Computed values

1. CH3CH(CH3)OH* → CH3CH(CH3)O* + H* on Mo(110) precovered with 2.7 CH2CHCH2/nm², slab area 1.12 × 10⁻¹⁴ cm² per cell: RPBE//rev-vdW-DF2 (remark: the barrier may be too high, as the path starts above the reactants' lowest state; the reactant is unbound in this method, so this means little) energy barrier for the surface reaction from the adsorbed initial state 0.69 eV
2. TiSi2 (space group Cmcm), O atoms randomly occupying interstitial sites, 3.0 per 100 lattice sites, begun on the site that a later DFT search found: DFT-PBEsol D_calc 4.10 g cm⁻³, ΔV/V_0 vs. the defect-free crystal with equal site count (uncertainty ≥ 0.5 percentage points) 2.2 %